Computed values

We ran r2SCAN meta-GGA on an O atom (bonded to 3 Ga; 3.22 Å from the defect) at interstitial H (charge -1; as a hydroxyl; nearest metals Ga at 2.4 Å, Ga at 2.5 Å, Ga at 2.6 Å, Ga at 2.6 Å and Ga at 2.9 Å) in Ga2O3 in the amorphous state (remark: such values missed their lab check; a learned potential made the glass; metals trap two of the electrons; includes a lasting rearrangement of the glass) and found that its ¹⁷O quadrupolar coupling constant C_Q is 5.41 MHz and its asymmetry parameter of the nuclear quadrupole interaction is 0.31. When an O atom (neighbours Zn at 1.88 Å (which has 4 O), Zn at 1.97 Å (3 O), Zn at 1.98 Å (4 O), Zn at 2.05 Å (4 O); 2.69 Å from the defect) at an O vacancy holding one H (charge -1; as H on metal; the missing O was bonded to 1 In, 1 Ga and 2 Zn; nearest metals Ga at 1.7 Å, Zn at 1.9 Å, In at 2.1 Å, Zn at 2.2 Å and Zn at 3.4 Å) in amorphous InGaZnO4 quenched at 270 K/ps is calculated with HSE06 on r²SCAN geometries (remark: such values missed their lab check; a learned potential made the glass; metals trap two of the electrons, and in HSE06 such forms are almost never as stable as charge +1), the ¹⁷O quadrupolar coupling constant C_Q is 3.32 MHz and the asymmetry parameter of the nuclear quadrupole interaction is 0.17. When an O atom (bonded to 2 Ga and 1 Zn; 2.82 Å from the defect) at interstitial H (charge -1; as H on metal; nearest metals Ga at 1.8 Å, Zn at 1.8 Å, Zn at 2.8 Å, In at 2.9 Å and Ga at 3.1 Å) in amorphous 1:3:2 indium-gallium-zinc oxide is calculated with LAK on r²SCAN geometries (remark: such values missed their lab check; a learned potential made the glass; usually not the lowest form at this charge), the ¹⁷O quadrupolar coupling constant C_Q is 4.11 MHz. We ran LAK on r²SCAN geometries on an O atom (bonded to 1 In and 2 Ga; 3.70 Å from the defect) at two interstitial H from a split H2 (charge 0; as one H on metal and a hydroxyl; the metals nearest to either H are In at 1.8 Å, Ga at 2.3 Å, In at 2.7 Å, In at 2.7 Å and In at 2.8 Å) in a-In-Ga-O (cation ratio In:Ga = 1:1) (remark: such values missed their lab check; a learned potential made the glass; the sign means little, as η is near 1) and found that its ¹⁷O quadrupolar coupling constant C_Q is 4.19 MHz. We ran LAK on r²SCAN geometries on an O atom (bonded to 1 In and 2 Ga; 2.96 Å from the defect) at interstitial H (charge -1; as H on metal; nearest metals Ga at 1.6 Å, Ga at 2.1 Å, In at 2.9 Å, Ga at 3.0 Å and Ga at 3.0 Å) in a-In-Ga-O (cation ratio In:Ga = 1:5) (remark: such values missed their lab check; a learned potential made the glass; usually not the lowest form at this charge) and found that its ¹⁷O quadrupolar coupling constant C_Q is 3.61 MHz. When an O atom (bonded to 4 Zn; 3.09 Å from the defect) at interstitial H (charge -1; as H on metal; nearest metals Zn at 1.9 Å, In at 1.9 Å, Zn at 2.2 Å, Zn at 2.5 Å and Zn at 3.2 Å) in amorphous 1:1:4 indium-gallium-zinc oxide is calculated with LAK on r²SCAN geometries (remark: such values missed their lab check; a learned potential made the glass; usually not the lowest form at this charge; includes a lasting rearrangement of the glass), the ¹⁷O quadrupolar coupling constant C_Q is -2.69 MHz. When an O atom (bonded to 1 Ga and 3 Zn; 2.96 Å from the defect) at interstitial H (charge -1; as H on metal; nearest metals Zn at 1.7 Å, Zn at 1.7 Å, Zn at 3.1 Å, Zn at 3.1 Å and Zn at 3.3 Å) in amorphous 1:3:6 indium-gallium-zinc oxide is calculated with r2SCAN meta-GGA (remark: such values missed their lab check; a learned potential made the glass; usually not the lowest form at this charge; the sign means little, as η is near 1), the ¹⁷O quadrupolar coupling constant C_Q is -2.13 MHz and the asymmetry parameter of the nuclear quadrupole interaction is 0.93. We ran HSE06 on r²SCAN geometries on an O atom (neighbours Zn at 1.97 Å (which has 4 O), Zn at 1.98 Å (4 O), Zn at 1.99 Å (4 O), In at 2.10 Å (5 O); 3.58 Å from the defect) at an O vacancy (charge +2; the missing O was bonded to 1 In and 2 Zn; nearest metals In at 2.1 Å, Zn at 2.3 Å, Zn at 2.4 Å, Zn at 3.1 Å and Zn at 3.1 Å) in a-In-Zn-O (cation ratio In:Zn = 1:5) (remark: such values missed their lab check; a learned potential made the glass) and found that its ¹⁷O quadrupolar coupling constant C_Q is 2.18 MHz and its asymmetry parameter of the nuclear quadrupole interaction is 0.70. We ran r2SCAN meta-GGA on an O atom (bonded to 1 In and 3 Zn; to 2 In and 1 Zn without the defect; 2.48 Å from the defect) at an O vacancy with one H 3.5 Å away (charge -1; as H on metal; the missing O was bonded to 2 In and 1 Zn; the metals nearest to the vacant site are In at 1.6 Å, Zn at 1.7 Å, Zn at 1.8 Å, In at 3.6 Å and Zn at 4.0 Å) in amorphous 2:1:2 indium-gallium-zinc oxide (remark: such values missed their lab check; a learned potential made the glass; metals trap two of the electrons, and in HSE06 such forms are almost never as stable as charge +1) and found that its ¹⁷O quadrupolar coupling constant C_Q is 3.93 MHz and its asymmetry parameter of the nuclear quadrupole interaction is 0.40. We ran r2SCAN meta-GGA on an O atom (bonded to 1 Ga and 3 Zn; 2.95 Å from the defect) at an O vacancy (charge 0; the missing O was bonded to 2 Ga and 1 Zn; nearest metals Zn at 1.5 Å, Ga at 1.9 Å, Ga at 2.4 Å, Zn at 3.2 Å and Zn at 3.4 Å) in a-Ga-Zn-O (cation ratio Ga:Zn = 1:2) (remark: such values missed their lab check; a learned potential made the glass) and found that its ¹⁷O quadrupolar coupling constant C_Q is -2.63 MHz and its asymmetry parameter of the nuclear quadrupole interaction is 0.23. We ran LAK on r²SCAN geometries on an O atom (bonded to 1 In and 2 Ga at 1.84 to 2.13 Å) in a-In-Ga-O (cation ratio In:Ga = 1:2) (defect-free, melt-quenched sample 6) (remark: such values missed their lab check; a learned potential made the glass) and found that its ¹⁷O quadrupolar coupling constant C_Q is 4.90 MHz. When an O atom (bonded to 2 In and 2 Zn; 3.84 Å from the defect) at interstitial H (charge -1; as a hydroxyl; nearest metals In at 2.7 Å, In at 2.8 Å, Zn at 2.9 Å, In at 3.2 Å and In at 3.3 Å) in amorphous 10:1:1 indium-gallium-zinc oxide is calculated with r2SCAN meta-GGA (remark: such values missed their lab check; a learned potential made the glass; it may ionize in a larger cell; metals trap two of the electrons, and in HSE06 such forms are almost never as stable as charge +1), the ¹⁷O quadrupolar coupling constant C_Q is -2.32 MHz and the asymmetry parameter of the nuclear quadrupole interaction is 0.71. When an O atom (bonded to 4 Zn; 3.99 Å from the defect) at interstitial H (charge +1; as a hydroxyl; nearest metals Zn at 2.5 Å, Zn at 2.5 Å, Ga at 2.7 Å, Zn at 2.9 Å and Zn at 3.3 Å) in amorphous Ga-Zn oxide (Ga:Zn = 1:5) is calculated with HSE06 on r²SCAN geometries (remark: such values missed their lab check; a learned potential made the glass; the sign means little, as η is near 1), the ¹⁷O quadrupolar coupling constant C_Q is -1.33 MHz. We ran r2SCAN meta-GGA on an O atom (bonded to 2 In and 2 Ga; 2.65 Å from the defect) at an O vacancy with one H 3.1 Å away (charge -1; as H on metal; the missing O was bonded to 3 Ga; the metals nearest to the vacant site are Ga at 1.6 Å, Ga at 2.3 Å, Ga at 2.6 Å, Ga at 3.0 Å and Zn at 3.2 Å) in amorphous 1:4:1 indium-gallium-zinc oxide (remark: such values missed their lab check; a learned potential made the glass; it may ionize in a larger cell; metals trap two of the electrons, and in HSE06 such forms are almost never as stable as charge +1; includes a lasting rearrangement of the glass) and found that its ¹⁷O quadrupolar coupling constant C_Q is 2.54 MHz and its asymmetry parameter of the nuclear quadrupole interaction is 0.79. When an O atom (bonded to 3 In and 1 Ga; 3.55 Å from the defect) at an O vacancy with two H 2.1 and 4.1 Å away (charge +2; as one H on metal and a hydroxyl; the missing O was bonded to 1 In and 2 Ga; the metals nearest to the vacant site are Ga at 2.4 Å, In at 2.5 Å, Ga at 2.6 Å, In at 3.2 Å and In at 3.3 Å) in amorphous 3:2:1 indium-gallium-zinc oxide is calculated with r2SCAN meta-GGA (remark: such values missed their lab check; a learned potential made the glass), the ¹⁷O quadrupolar coupling constant C_Q is 2.90 MHz and the asymmetry parameter of the nuclear quadrupole interaction is 0.41. We ran LAK on r²SCAN geometries on an O atom (bonded to 1 Ga and 2 Zn; 2.68 Å from the defect) at an O vacancy with one H 3.4 Å away (charge +1; as H on metal; the missing O was bonded to 2 Ga and 1 Zn; the metals nearest to the vacant site are Ga at 1.7 Å, Ga at 2.0 Å, Zn at 2.1 Å, Ga at 3.3 Å and Zn at 3.4 Å) in a-Ga-Zn-O (cation ratio Ga:Zn = 2:1) (remark: such values missed their lab check; a learned potential made the glass) and found that its ¹⁷O quadrupolar coupling constant C_Q is 5.04 MHz.